Calculated properties

r2SCAN+rVV10 predicts that CuCrP2S6 (space group P21/c) (remark: the magnetic order is undecided) has a largest atom-resolved magnetic moment of 2.76 Bohr magnetons, a spontaneous magnetization of 0.00 T and an energy of the lowest non-ferromagnetic order relative to the ferromagnetic state of 0.0 meV per magnetic atom.
hybrid DFT (HSE06) predicts that HfV4O12 (space group Pbcn) has a calculated E<sub>g</sub>^dir of 4.12 eV.
DFT (r2SCAN) gives CuScTe2 (space group P3m1) a shear modulus μ of 26 GPa and a modulus of elasticity of 68 GPa.
r2SCAN+rVV10 gives a K<sub>5</sub>Ge<sub>2</sub>Se<sub>5</sub>(011) slab (space group P-1) a surface energy σ of 0.32 J m⁻².
hybrid DFT (HSE06) predicts that KN3H (space group P1) has a calculated energy gap of 4.15 eV.
DFT (r2SCAN) predicts that Cs<sub>5</sub>TlSc<sub>2</sub>(BO<sub>3</sub>)<sub>4</sub> (space group P-1) has a shear modulus μ of 11 GPa and a modulus of elasticity of 28 GPa.
DFT (r2SCAN) gives Zr<sub>2</sub>O (space group P-3m1) a calculated energy gap of 0.00 eV.
DFT (PBEsol) gives Cd<sub>4</sub>InO<sub>5</sub> (space group I4/m) a ρ<sub>calc</sub> of 8.12 g/cm^3, an E<sub>compound</sub> − E<sub>competing</sub> phases of 65 meV atom⁻¹ and an electronic density of states at the Fermi level N(E<sub>F</sub>) of 0.09 per eV per atom.